We ran r2SCAN meta-GGA on diffusion of interstitial fluorine in osmium (P6_3/mmc) (highest TS for [001] diffusion, F–Os coordination number 6) and found that its lower vibrational energy ħω of F perpendicular to the migration path (host atoms fixed) is 43 meV and its higher vibrational energy ħω of F perpendicular to the migration path (host atoms fixed) is 43 meV.